Calculated properties

Task: estimate the r2SCAN result for S in bcc Mo (at the Σ3 (110) twist GB) (substitutional at Mo site, 2.37 solute atoms/nm²) (remark: the solute changed the boundary's structure).
Answer: smallest distance between an sulfur atom and any molybdenum atom 2.37 Å, S solute Bader net charge -1.10 e and extra boundary-normal displacement of the grains compared with the clean boundary (positive = expansion) -0.07 Å